First-principles data

With r2SCAN-D4//ωB97X-D3(BJ), we obtain for electron-impact cracking of ZrFCl3 gas to ZrFCl2⁺ + Cl + 2e⁻ (remark: not checked against measurements) a thermochemical threshold at 0 K of 12.81 eV.
Calculations on polar orthorhombic (Pca21) ZrO2 with Sn on 25% of the cation sites (stress-free, one quasi-random Zr24Sn8O64 cell, uniform polarization reversal through the tetragonal structure) with DFT (LDA) (remark: not checked against measurements) yield a ΔEsw (switching barrier) of 29.3 meV per formula unit, an energy of the switched state referenced to the as-built state, dopants staying on the same sites of -0.4 meV per formula unit and a half the switched polarization along c of 48.4 μC/cm2.
With HSE06-D3(BJ)//r2SCAN+rVV10, we obtain for the etch step (*Ge)2(*GeH)GeH + HCl(g) → (*Ge)(*GeH)GeHCl + *GeH (HCl breaking the Ge-Ge back bond) on hydrogen-passivated Ge(100)-2×1 surface with one hydrogen atom on each dimer atom (1.28 nm² cell) (remark: r2SCAN+rVV10 missed its lab check on barriers; a lower path may exist) a reaction barrier measured from the adsorbed initial state of 1.48 eV, a transition state energy ETS referenced to the free reactants of 1.23 eV, a ΔE‡_rev of 1.07 eV and an overall activation barrier ΔE‡ (largest uphill difference between any state and a subsequent one) of 1.48 eV.
With HSE06 on r2SCAN+rVV10 geometries, we obtain for Y- and Nb-codoped o-ZrO2 (Pca2₁), Y at 6.25% and Nb at 6.25% of the cation sublattice ((001) film at 0% biaxial strain, one quasi-random Zr28Y2Nb2O64 cell, lowest unconstrained path found for polarization reversal in 32 formula units) a computed electronic band gap (at the transition state) of 4.89 eV.
Calculations on a surface Ru atom (bonded to 6 Al and 4 Ru, and to Mg of the adsorbate; level with the adsorbate-free surface's top heavy atom; one of 2 alike) beside reacted MgCp2 (split into C5H5Mg (on Al and Ru) and C5H5 (on Ru)) on bare (110) face of RuAl (coverage 1.00 per nm²) with r2SCAN ΔSCF on r2SCAN+rVV10 geometries (remark: its lab check passed, but had no case like this; its calibration, in a metal, may not carry over; other products may be lower) yield a binding energy of the Ru 3d5/2 photoemission line (zero at the Fermi level, calibrated using one measured line) of 278.53 eV.
With r2SCAN+rVV10, we obtain for a Zr atom occupying a Cd lattice site in wurtzite CdS in No. 186 (remark: the spin is unsure) an unpaired-electron count n_unp at a net charge of +2 of 0.0 and an unpaired-electron count n_unp at a net charge of +1 of 1.
Calculations on Hf on Mo's site in free-standing monolayer 2H-MoS2 with r2SCAN+rVV10 + spin-orbit coupling (remark: such values missed their lab check) yield a trap level Et − Ev (+/0) of -0.21 eV, a donor ionization energy (+/0) of 1.94 eV, a charge-state transition energy E(+1/0) on the absolute vacuum scale of -6.34 eV, an acceptor ionization energy (0/−) of 0.67 eV, a trap depth Ec − Et (0/−) of 1.06 eV and a charge-state transition energy E(0/-1) on the absolute vacuum scale of -5.46 eV.
With DFT (r2SCAN), we obtain for an O atom (bonded to 2 Ga and 1 Zn; 2.88 Å from the defect) at interstitial H (charge -1; as a hydroxyl; nearest metals Ga at 2.6 Å, Zn at 2.6 Å, Ga at 2.7 Å, Zn at 2.7 Å and In at 3.0 Å) in amorphous InGaZnO4 generated with a cooling rate of 270 K/ps (remark: not checked against measurements; a learned potential made the glass; it may ionize in a larger cell; metals trap two of the electrons, and in HSE06 such forms are almost never as stable as charge +1; includes a lasting rearrangement of the glass; without the cell's charged background, about 0.2 eV higher per unit of positive charge; with the core hole its sign may differ) an initial-state oxygen 1s core-electron binding energy minus its mean value in the film without defects of 0.18 eV and a ΔEB(O 1s, initial state) with respect to the same site in the defect-free cell of -0.27 eV.
With PW6B95-D3(BJ)//ωB97X-D3(BJ), we obtain for an intermediate in the gas-phase ligand-exchange reaction TaF5 + AlH(CH3)2 → TaHF4 + Al(CH3)2F (singlet, with both the old and the new bonds) (remark: not checked against measurements) a relative enthalpy at 298 K (vs. separated reactants) of -141.6 kJ mol⁻¹.
With r2SCAN-D4/SMD//B3LYP-D4, we obtain for H3PO4-assisted hydrolysis of the Si–F bond in Si(OSiH3)3–F (a cluster model of fluorinated SiO2) in aqueous solution (3 further explicit waters, etchant at 1 mol/L, associative path) (remark: this method missed its lab check; the change with temperature is unreliable) a log10 k (Eyring, per bond, k in s⁻¹, 80 °C, 1 M etchant) of 1.7 and a log10 k (Eyring, per bond, k in s⁻¹, 160 °C, 1 M etchant) of 1.7.
Calculations on HCOOH* dissociation into HCO* and OH* on Ru(10-15) with r2SCAN+rVV10//rev-vdW-DF2 (remark: not checked against measurements) yield an energy of reaction with all species adsorbed separately of -1.16 eV.
Calculations on Zn at the bcc Mo Σ13 (510)[001] symmetric tilt boundary (one solute atom per 0.76 nm²) with DFT-PBEsol (remark: only its sign in r2SCAN was checked against measurements) yield a Rice-Wang embrittlement energy per solute atom, signed negative for embrittlers and positive for cohesion enhancers, solute not redistributed after cleavage of -1.16 eV.
With r2SCAN+rVV10, we obtain for one Sc atom on substrate-free monolayer 1H-MoSe2 with one vacant Mo site (where it lands) (remark: this method missed its lab check) an atom–sheet distance, measured from the sheet's mid-plane of 0.00 Å.
With ωB97M-V//ωB97X-D3(BJ), we obtain for anion fragmentation (VO2(OH)⁻ → VO2 + OH⁻, gas phase) (remark: not checked against measurements; unsure, as CCSD(T) disagrees) a dissociation energy (T = 0 K) of 5.36 eV.
Calculations on a C atom (in a molecule with no bond to the surface; bonded to 3 C and Ru; one of 2 alike) of intact adsorbed Ru(EtCp)2 on bare (110) face of NiAl (coverage 1.08 per nm²) with r2SCAN on r2SCAN+rVV10 geometries (remark: the hole is probably overscreened in this small cell) yield a final-state Bader charge of C, including the core-hole charge of -1.19 e and an adsorbate's uptake of Bader electrons in response to core ionisation (overstates the charge transfer) of 0.32.
Calculations on wurtzite AlN containing 8.33 at.% lanthanum relative to total cations (stress-free, one quasi-random Al44La4N48 cell, lowest unconstrained path found for polarization reversal in 48 formula units) with DFT (r2SCAN) (remark: not checked against measurements) yield a ΔEsw (switching barrier) of 51.1 meV per formula unit.
Calculations on the reaction of Pt(CH2CHCH2)2 with CH3OH to form Pt(CH2CHCH2)(CH3O) and CH3CHCH2 in the gas phase with r2SCAN-D4//ωB97X-D3(BJ) (remark: the same calculation in ωB97M-V missed its lab check on transition metals' reaction enthalpies) yield an enthalpy change from reactants to products at 298 K of 55.6 kJ mol⁻¹.
With PBEsol ΔSCF on r2SCAN geometries, we obtain for a pair made of a C atom occupying an O lattice site and H in an interstitial position in corundum (Al2O3) (charge +1, atom: Al with 5 O at 1.83 to 2.01 Å, 1 H at 1.89 Å and 1 C at 2.10 Å, 1.9 Å from the defect) (remark: such values missed their lab check, which had only other elements) an Al 2p XPS chemical shift relative to the defect-free host of 0.11 eV.
Calculations on the reaction Si-O + NH3 → Si-NH2 + H-O of one molecule with one Si-O bond in SiO2 (amorphous, ordinary density, from bond switching) (at one 1.63 Å bond picked for a low transition state, with the attacked Si bonded to 4 O, and the leaving O to 2 Si at an angle of 133° to the bond) with PBE0-D3(BJ) on r2SCAN+rVV10 geometries (remark: barely checked against measurements; the glass is a bond-switching model; other bonds change too; probably about 0.2 eV too low, to judge by coupled cluster on molecules; includes the molecule's move from another atom, where it may react more easily) yield an activation barrier ΔE‡ referenced to the molecule's most stable precursor state at the bond of 1.12 eV.
Calculations on a vacancy on As's site in zinc-blende GaAs in F-43m (charge +1, no free-carrier scattering, 1e20 defects/cm³) with PBEsol (partly with r2SCAN force constants) + T-matrix and Boltzmann transport (remark: the same calculation in r2SCAN missed its lab check on dopants that give free carriers; the defect's scattering is probably a little low; a lower structure may have been missed; this charge state may not be the stable one) yield a decrease in the lattice contribution to the thermal conductivity at 300 K of 63 % and an additional thermal resistivity at 300 K of 47 m K/kW.
Calculations on the reaction RuH2(PF3)3* → RuH(PF3)3* + H* on Ru/Si-terminated CsCl-type RuSi(110) with harmonic transition-state theory on r2SCAN+rVV10//rev-vdW-DF2 (remark: the same calculation in rev-vdW-DF2 missed its lab check on barriers) yield a log10 k_fwd (s⁻¹) at 200 °C of 10.3, a log10 k_fwd (s⁻¹) at 300 °C of 10.8, a log10 k_fwd (s⁻¹) at 400 °C of 11.2 and a lg(k_rev/s⁻¹) at 300 °C, site-normalised, unit coverages of 6.9.
With DFT-PBEsol, we obtain for Nb_Al–V_Al defect complex in Al3Nb in No. 139 (D022 structure) (remark: not checked against measurements) an Eb (> 0 is attractive) for Al vacancy and Nb on Al's site of 0.36 eV.
With PBEsol on r2SCAN+rVV10 geometries, we obtain for In in place of Al at the 180° domain wall on (21-30) in wurtzite AlN (an IDB* with a kink every 2½ cells, whose step moves those kinks, charge 0, one defect per 82 Å² of wall) (remark: not checked against measurements) a defect binding energy at the domain wall, where positive values favor binding of 0.015 eV and an absolute energy difference between the two domains of 0.000 eV.
With hybrid DFT (HSE06), we obtain for a regular O atom near the interface of amorphous SiO2 on β-Ga2O3(-201) (1.2 Å into the β-Ga2O3 from interface 2, total charge +1, reaction: O-H → H on another O, sought towards the channel's middle) (remark: one path at one site in one model; not checked against measurements) an Ea,fwd of 0.88 eV, an activation energy for the reverse reaction, Ea,r of 1.14 eV and a ΔE = E_final − E_initial of -0.26 eV.
With HSE06-D3(BJ)//r2SCAN+rVV10, we obtain for the reaction Ni(CH3)* + F* + Al(CH3)3(g) → Ni(CH3)2* + AlF(CH3)2(g) at a top Ni atom (originally bonded to 5 F) on (110)-oriented NiF2 surface (1.20 nm² cell) (remark: not checked against measurements; includes a rearrangement of the surface) a reaction energy for uptake of the ligand of 0.91 eV.
With optB86b-vdW, we obtain for an antiparallel bilayer of WSi2N4 in AbBcBbA BaAcAaB stacking (sites lettered from the bottom, anions in capitals) (remark: not checked against measurements) an interlayer C-mode frequency (rigid-layer approximation) of 20.6 1/cm and an interlayer breathing mode of rigid layers of 29.0 1/cm.
Calculations on SiO(ads) on NbSi2(10-12) with Si termination with RPBE//rev-vdW-DF2 (remark: the same calculation in rev-vdW-DF2 missed its lab check on binding energies) yield a ΔG of adsorption at 200 °C and a pressure of 10 Pa, harmonic adsorbate model of -0.88 eV, a ΔG of adsorption at 300 °C and a pressure of 10 Pa, harmonic adsorbate model of -0.63 eV and a ΔG of adsorption at 400 °C and a pressure of 10 Pa, harmonic adsorbate model of -0.39 eV.
Calculations on a Mg atom occupying a Si lattice site in zincblende GeSi with DD-RSH-CAM yield a closest magnesium–germanium distance, charge state 0 of 2.47 Å, a distance of the Mg atom from the lattice site, charge 0 of 0.17 Å, a closest magnesium–germanium distance, charge state -1 of 2.48 Å and a distance of the Mg atom from the lattice site, charge -1 of 0.15 Å.
With LAK on r2SCAN geometries, we obtain for an O atom (bonded to 1 Ga and 3 Zn; 3.97 Å from the defect) at an O vacancy (charge +2; the missing O was bonded to 4 Zn; nearest metals Zn at 2.2 Å, Zn at 2.6 Å, Zn at 3.0 Å, Ga at 3.1 Å and Zn at 3.2 Å) in amorphous Ga-Zn oxide (Ga:Zn = 1:2) (remark: such values missed their lab check; a learned potential made the glass) a ¹⁷O NMR quadrupolar coupling parameter C_Q of -1.94 MHz.
Calculations on TiCl2 in No. 160 with optB88-vdW//rev-vdW-DF2 (remark: not checked against measurements) yield a Gibbs energy of formation, harmonic approximation, 200 °C, Cl2 pressure 1 bar, from solid Ti of -1.480 eV per atom, a Gibbs energy of formation, harmonic approximation, 300 °C, Cl2 pressure 1 bar, from solid Ti of -1.420 eV per atom and a Gibbs energy of formation, harmonic approximation, 400 °C, Cl2 pressure 1 bar, from solid Ti of -1.360 eV per atom.
Calculations on the adsorbed product of the step SiMe3(NMe2) → SiMe3* + NMe2* on bare (111) surface of cubic bixbyite In2O3 (coverage 0.56 per nm²) with r2SCAN on r2SCAN+rVV10 geometries (remark: the product may have lower forms) yield an adsorption-induced vacuum level shift ΔE_vac (relative to the surface without adsorbate) of -0.50 eV.
Calculations on an O atom (neighbours In at 2.07 Å (which has 6 O), In at 2.11 Å (5 O), In at 2.12 Å (5 O)) in amorphous In-Ga-Zn-O (In:Ga:Zn = 2:1:1) (defect-free, quenched sample 4, 1 eV broadening, energy scale calibrated to ZnO's measured peak) with r2SCAN with half a core hole (remark: not checked against measurements; a learned potential made the glass) yield an O K-edge XAS peak cross-section (1st of 4 peaks) of 1.11 Mb, an O K-edge XAS peak cross-section (peak 2 of 4) of 0.77 Mb, an oxygen K-edge X-ray absorption cross section at peak 3 of 4 of 0.73 Mb and an O K-edge XAS intensity at the top of peak 4 of 4 (as a cross section) of 0.63 Mb.